Computed values

HISS run on V_W in the near-interface region of amorphous HfO2 on a WSe2 monolayer, 3.2 Å deep in single-layer WSe2 (interface 1), Se-coordinated site, CN = 6 (remark: one site in one model; shallow levels aren't counted; the carrier is trapped on other atoms nearby; the defect moves or rebonds away from this site; a broken-symmetry spin state) finished: thermodynamically stable charge state for a Fermi energy at the VBM of single-layer WSe2 = 2 e, thermodynamically stable charge state q at E_F = E_c of monolayer WSe2 = -4 e